HSE06-D3//r²SCAN+rVV10 gives EtOH adsorbed on amorphous Ta2O5 with 4.7 OH per nm² (molecular adsorbate, areal density 0.79 nm⁻²) (remark: not checked against measurements; one small patch, and a learned potential made the glass; the surface is metastable, as it has a lower form) an adsorption energy (negative if bound) of -0.95 eV.